Computed values

Sb at the Σ5 symmetric tilt grain boundary on the (210) plane with [001] tilt axis in fcc Cu, solute on the most highly compressed Cu site, 0.86 nm² of boundary per solute atom; r2SCAN (remark: this method missed its lab check); E_seg relative to a substitutional site in bulk Cu (negative if bound): 0.02 eV